{"compound": "near-interface Se vacancy with one extra O atom in the a-Al2O3/1L WSe2 stack", "system": "d = 1.6 Å from interface 1 into ML WSe2", "method": "HISS", "remark": "one site in one model; a metastable level in HSE06; includes a wider rearrangement of the stack; an unsure charge correction; the same calculation in HSE06 missed its lab check", "CTL (-1/-2) referenced to the VBM of single-layer WSe2 [eV]": 1.35}
{"compound": "interstitial oxygen close to the interface of a-HfO2 on 1L WSe2", "system": "z = 6.8 Å into a-HfO2 (z = 0 at interface 2), nearest bonded atoms 3 Hf at q = 0 and 3 Hf at q = -2", "method": "HISS", "remark": "one site in one model; one charge is only metastable; the defect moves or rebonds away from this site; its depth differs with its charge; the same calculation in HSE06 missed its lab check", "CTL (0/-2) referenced to the VBM of single-layer WSe2 [eV]": -0.81}